Computed values

With r2SCAN meta-GGA, we obtain for Mg3Pd5AuZn3 in Imm2 a vt (polycrystal) of 2.349 km/s and a Debye temperature from elastic constants of 318.1 K.
With rev-vdW-DF2, we obtain for the V_Pt^{0} defect in Hf6PtBi in Pm-3 (32-atom cell, from the pure elements) (remark: doubtful: it includes the strain energy of another functional's geometry) a formation energy E_f of 5.45 eV.